Crystal & Case & Theory & Remark & Result \\
\hline
amorphous indium zinc oxide with an atomic In:Zn ratio of 1:1 & O atom (bonded to 4 In; 3.08 Å from the defect) at interstitial H (charge -1; as H on metal; nearest metals Zn at 1.7 Å, In at 1.8 Å, Zn at 2.5 Å, In at 2.8 Å and Zn at 3.3 Å) & LAK on r2SCAN geometries & such values missed their lab check; a learned potential made the glass; usually not the lowest form at this charge & ¹⁷O quadrupole coupling C_Q (eQV_zz/h) 2.19 MHz \\
α-AlF$_3$(01$\bar{1}$2) at its fivefold-coordinated site & reaction Al* + 3 F* + 2 THF(g) → Al vacancy + AlF3(THF)2(g) at a top Al atom (originally bonded to 5 F), lateral cell area of 1.92 nm² & rev-vdW-DF2//r2SCAN+rVV10 & not checked against measurements & ΔE$_{overall}$ per atom removed 2.50 eV \\
ordinary-density a-SiO$_2$ constructed with a bond-switching algorithm & one Ne atom, closest guest–host pair Ne···O at 2.44 Å, in one cell's bottleneck, bounded by a ring of 7 Si plus 7 O and centred 2.23 Å from the nearest atom of the glass without the guest & transition-state theory on r2SCAN+rVV10 & this method missed its lab check on average over such films; the glass is a bond-switching model; uncertain by an order of magnitude or more; this model of silica is too open, and so too permeable & decimal logarithm of the permeability P (mol m⁻¹ s⁻¹ Pa⁻¹) of that simulation cell in the dilute-gas limit at 25 °C -18.6; decimal logarithm of the permeability P (mol m⁻¹ s⁻¹ Pa⁻¹) of that simulation cell in the dilute-gas limit at 200 °C -16.8; decimal logarithm of the permeability P (mol m⁻¹ s⁻¹ Pa⁻¹) of that simulation cell in the dilute-gas limit at 400 °C -15.9; decimal logarithm of the permeability P (mol m⁻¹ s⁻¹ Pa⁻¹) of that simulation cell in the dilute-gas limit at 900 °C -14.9 \\
the aqueous reaction H2O + GeH(OH)(SiH3)2 → GeH(OH)2(SiH3) + SiH4 & undissociated molecules at 1 mol/L in pure water, no explicit solvent & ωB97M-V/SMD//B3LYP-D4 & checked against only a few measurements & Gibbs free energy of reaction at 25 °C -33.1 kJ mol⁻¹; E$_{el}$(products) − E$_{el}$(reactants) -15.3 kJ mol⁻¹ \\